DFT results

Within r2SCAN, an O atom (bonded to 1 Ga and 3 Zn; 3.00 Å from the defect) at interstitial H (charge -1; as H on metal; nearest metals Zn at 1.6 Å, Zn at 1.8 Å, Zn at 1.9 Å, Zn at 3.3 Å and Zn at 3.4 Å) in amorphous Ga-Zn oxide (Ga:Zn = 1:5) (remark: such values missed their lab check; a learned potential made the glass; usually not the lowest form at this charge) is found to have a quadrupole coupling C_Q of ¹⁷O of -2.84 MHz and a field-gradient asymmetry η of 0.28.

the clean NiAl(110) surface after uptake of 26.0 H atoms/nm² (A = 0.92 nm² per surface cell) was studied in rev-vdW-DF2//r2SCAN+rVV10 (remark: a rebuilt layer, which a real surface needn't reach; r2SCAN+rVV10 missed its lab check on level shifts), where its work function equals 4.71 eV and its change in work function from the unmodified surface equals -0.17 eV.